Computed values

Calculations on the reaction Hf(MeCp)2Me(OMe) → Hf(MeCp)2(OMe)* + Me* (Hf(MeCp)2Me(OMe) = methoxo(methyl)bis(methylcyclopentadienyl)hafnium) at a full inhibitor layer of trimethoxy(propyl)silane (bound by Si(nPr)(OMe)3 → SiC6H15O3* + ½ H2; 1.9 per nm²) on bare Ru(0001) slab (10 Pa gas pressure, 1.57 nm² cell) with transition-state theory on rev-vdW-DF2//r²SCAN+rVV10 (remark: not checked against measurements; a product has no bond to the surface, and might desorb; an unconfirmed saddle; the product can fall back, so it assumes a further step that takes 1 s; with estimated vibrations) yield a log10 of the site-normalised net rate (s⁻¹) at 150 °C, parallel reactions not considered of -23.1, a log10 of the site-normalised net rate (s⁻¹) at 250 °C, parallel reactions not considered of -20.8 and a log10 of the site-normalised net rate (s⁻¹) at 350 °C, parallel reactions not considered of -20.3.

Calculations on the reaction O-H* + MoCl5 → O-MoCl4* + HCl at a full inhibitor layer of butanoic acid (bound by nPrCOOH + OH* → C4H7O2* + H2O; 3.4 per nm²) on amorphous SiO2 with 4.1 OH per nm² (1.45 nm² cell, gas at 10 Pa) with transition-state theory on HSE06-D3(BJ)//r²SCAN+rVV10 (remark: not checked against measurements; an unconfirmed saddle; one patch of a glass that a learned potential made; the separated products may be too high; the slab has a lower form; with estimated vibrations) yield a log10 of the site-normalised net rate (s⁻¹) at 250 °C, parallel reactions not considered of -16.7, a log10 of the site-normalised net rate (s⁻¹) at 400 °C, parallel reactions not considered of -13.1 and a log10 of the site-normalised net rate (s⁻¹) at 550 °C, parallel reactions not considered of -10.8.

Calculations on the reaction MoCl5 → MoCl4* + Cl* at a full inhibitor layer of acetic acid (bound by AcOH → C2H3O2* + ½ H2; 7.2 per nm²), less one molecule per cell, on bare Pt(111) (1.67 nm² cell, gas at 10 Pa) with transition-state theory on optB88-vdW//r²SCAN+rVV10 (remark: not checked against measurements; each molecule is taken to wait as the bound ion; the adsorbed precursor is ionized, so this holds only at about one per cell; the inhibitors move aside, over an unknown barrier; the product can fall back, so it assumes a further step that takes 1 s; with estimated vibrations) yield a log10 of the site-normalised net rate (s⁻¹) at 250 °C, parallel reactions not considered of -16.6, a log10 of the site-normalised net rate (s⁻¹) at 400 °C, parallel reactions not considered of -15.8 and a log10 of the site-normalised net rate (s⁻¹) at 550 °C, parallel reactions not considered of -15.3.

With transition-state theory on r²SCAN+rVV10, we obtain for the reaction O-H* + HfCp2Cl2 → O-Hf(C5H5)Cl2* + CpH (HfCp2Cl2 = dichlorobis(cyclopentadienyl)hafnium) on a-MoO3 with 4.1 OH/nm² (Mo native oxide model) (10 Pa gas pressure, 1.46 nm² cell) (remark: this method missed its lab check on sticking probabilities; an upper limit; from a constrained structure, not a true saddle; includes a surface proton's move; one patch of a glass that a learned potential made; with estimated vibrations) a log10 of the site-normalised net rate (s⁻¹) at 150 °C, parallel reactions not considered of -3.5, a log10 of the site-normalised net rate (s⁻¹) at 250 °C, parallel reactions not considered of -3.1, a log10 of the site-normalised net rate (s⁻¹) at 350 °C, parallel reactions not considered of -2.8 and a log10 of the site-normalised net rate (s⁻¹) at 450 °C, parallel reactions not considered of -2.6.

Calculations on the reaction O-H* + Hf(NMe2)4 → O-Hf(NMe2)3* + HNMe2 (Hf(NMe2)4 = tetrakis(dimethylamido)hafnium) on hydroxylated m-ZrO2(-111) surface (4.5 bridging OH/nm²) (10 Pa gas pressure, 1.33 nm² cell) with transition-state theory on r²SCAN+rVV10 (remark: this method missed its lab check on sticking probabilities; includes a rearrangement of the surface) yield a log10 of the site-normalised net rate (s⁻¹) at 150 °C, parallel reactions not considered of 4.1, a log10 of the site-normalised net rate (s⁻¹) at 250 °C, parallel reactions not considered of 4.1, a log10 of the site-normalised net rate (s⁻¹) at 350 °C, parallel reactions not considered of 4.0 and a log10 of the site-normalised net rate (s⁻¹) at 450 °C, parallel reactions not considered of 4.0.

Calculations on the reaction [O]* + Mo(CO)6 → [O]Mo(CO)5* + CO at a full inhibitor layer of CF3COOH (bound by CF3COOH → C2OF3* + O* + ½ H2; 3.9 per nm²), less one molecule per cell, on bare Mo(110) slab (10 Pa gas pressure, 1.54 nm² cell) with transition-state theory on rev-vdW-DF2//r²SCAN+rVV10 (remark: not checked against measurements; no saddle was found; the products lie above the transition state; with estimated vibrations) yield a log10 of the site-normalised net rate (s⁻¹) at 150 °C, parallel reactions not considered of -7.0, a log10 of the site-normalised net rate (s⁻¹) at 250 °C, parallel reactions not considered of -5.4 and a log10 of the site-normalised net rate (s⁻¹) at 350 °C, parallel reactions not considered of -4.8.

With transition-state theory on optB88-vdW//r²SCAN+rVV10, we obtain for the reaction [C4H7O]* + Mo(NtBu)2(NMe2)2 → NMe2* + [C4H7O]Mo(NtBu)2(NMe2)* (Mo(NtBu)2(NMe2)2 = bis(tert-butylimido)bis(dimethylamido)molybdenum) at a full inhibitor layer of butanal (bound by butanal → C4H7O* + ½ H2; 4.0 per nm²), less one molecule per cell, on bare W(110) slab (10 Pa gas pressure, 1.48 nm² cell) (remark: not checked against measurements; an unconfirmed saddle; its electronic state is in doubt; the product can fall back, so it assumes a further step that takes 1 s; with estimated vibrations) a log10 of the site-normalised net rate (s⁻¹) at 150 °C, parallel reactions not considered of -17.1, a log10 of the site-normalised net rate (s⁻¹) at 250 °C, parallel reactions not considered of -15.3 and a log10 of the site-normalised net rate (s⁻¹) at 350 °C, parallel reactions not considered of -15.6.

Calculations on the reaction [C2H6N]* + Ru(chd)(CO)3 → [C2H6N]Ru(chd)(CO)2* + CO (Ru(chd)(CO)3 = tricarbonyl(1,3-cyclohexadiene)ruthenium) at a full inhibitor layer of bis(dimethylamino)dimethylsilane (bound by SiMe2(NMe2)2 → SiC4H12N* + C2H6N*; 1.1 per nm²), less one molecule per cell, on clean TiN(100) (10 Pa gas pressure, 1.78 nm² cell) with transition-state theory on optB88-vdW//r²SCAN+rVV10 (remark: not checked against measurements; from a constrained structure, not a true saddle; with estimated vibrations) yield a log10 of the site-normalised net rate (s⁻¹) at 150 °C, parallel reactions not considered of -14.6, a log10 of the site-normalised net rate (s⁻¹) at 250 °C, parallel reactions not considered of -12.2 and a log10 of the site-normalised net rate (s⁻¹) at 350 °C, parallel reactions not considered of -10.6.

With transition-state theory on r²SCAN+rVV10, we obtain for the reaction O-H* + Ru(EtCp)2 → O-Ru(EtCp)* + EtCpH (Ru(EtCp)2 = bis(ethylcyclopentadienyl)ruthenium) at a full inhibitor layer of (dimethylamino)trimethylsilane (bound by SiMe3(NMe2) + H* → SiC3H9* + C2H7N; 2.5 per nm²), less one molecule per cell, on amorphous-like RuO2 layer on Ru(0001) with 3.8 surface OH per nm² (modelling Ru's native oxide) (10 Pa gas pressure, 1.57 nm² cell) (remark: not checked against measurements; an unconfirmed saddle; its electronic state is in doubt; one patch of a glass that a learned potential made; the separated products may be too high; with estimated vibrations) a log10 of the site-normalised net rate (s⁻¹) at 150 °C, parallel reactions not considered of -21.8, a log10 of the site-normalised net rate (s⁻¹) at 250 °C, parallel reactions not considered of -18.0 and a log10 of the site-normalised net rate (s⁻¹) at 350 °C, parallel reactions not considered of -15.3.

Calculations on the reaction O-H* + HfCp2Cl2 → O-Hf(C5H5)2Cl* + HCl (HfCp2Cl2 = dichlorobis(cyclopentadienyl)hafnium) at a full inhibitor layer of (dimethylamino)trimethylsilane (bound by SiMe3(NMe2) + H* → SiC3H9* + C2H7N; 2.5 per nm²), less one molecule per cell, on a-HfO2 (6.7 OH/nm²) (10 Pa gas pressure, 1.19 nm² cell) with transition-state theory on rev-vdW-DF2//r²SCAN+rVV10 (remark: not checked against measurements; from a constrained structure, not a true saddle; one patch of a glass that a learned potential made; with estimated vibrations) yield a log10 of the site-normalised net rate (s⁻¹) at 150 °C, parallel reactions not considered of -8.6, a log10 of the site-normalised net rate (s⁻¹) at 250 °C, parallel reactions not considered of -7.1 and a log10 of the site-normalised net rate (s⁻¹) at 350 °C, parallel reactions not considered of -6.0.

Calculations on the reaction [C5H7O2]* + Ru(tmm)(CO)3 → [C5H7O2]Ru(tmm)(CO)2* + CO (Ru(tmm)(CO)3 = tricarbonyl(trimethylenemethane)ruthenium) at a full inhibitor layer of acetylacetone (enol) (bound by Hacac → C5H7O2* + ½ H2; 2.7 per nm²) on bare Cu(111) (1.48 nm² cell, gas at 10 Pa) with transition-state theory on r²SCAN+rVV10 (remark: not checked against measurements; from a constrained structure, not a true saddle; the final products' energy is unknown; with estimated vibrations) yield a log10 of the site-normalised net rate (s⁻¹) at 150 °C, parallel reactions not considered of -21.5, a log10 of the site-normalised net rate (s⁻¹) at 250 °C, parallel reactions not considered of -17.5 and a log10 of the site-normalised net rate (s⁻¹) at 350 °C, parallel reactions not considered of -14.6.

With transition-state theory on optB88-vdW//r²SCAN+rVV10, we obtain for the reaction O-[C3H9Si]* + HfCl4 → O-HfCl3* + [C3H9Si]Cl at a full inhibitor layer of (dimethylamino)trimethylsilane (bound by SiMe3(NMe2) + H* → SiC3H9* + C2H7N; 2.7 per nm²), less one molecule per cell, on amorphous Al2O3 with 7.2 OH per nm² (1.11 nm² cell, gas at 10 Pa) (remark: not checked against measurements; one patch of a glass that a learned potential made; the slab has a lower form; with estimated vibrations) a log10 of the site-normalised net rate (s⁻¹) at 150 °C, parallel reactions not considered of -8.3, a log10 of the site-normalised net rate (s⁻¹) at 250 °C, parallel reactions not considered of -4.2 and a log10 of the site-normalised net rate (s⁻¹) at 350 °C, parallel reactions not considered of -1.5.